{"compound": "diffusion of the pair of substitutional Mo and a vacancy on Si sites along the (011) twin boundary in MnP-type NiSi", "method": "RPBE", "remark": "not checked against measurements", "segregation energy from the same defect in bulk NiSi (negative if bound) [eV]": -0.53}